{"compound": "orthorhombic GaB3N4", "space_group": "#44", "system": "external pressure of 3 GPa", "method": "GFN1-xTB (tight binding)", "calculated smallest direct gap [eV]": 1.358}
{"compound": "rhombohedral ordered Si0.5Ge0.5", "space_group": "#166", "system": "biaxial ε∥ = -0.5%, (11-20) plane", "method": "PBEsol", "energy relative to the unstrained cell [meV/atom]": 0.673, "mean in-plane stress, positive in tension [GPa]": -0.930}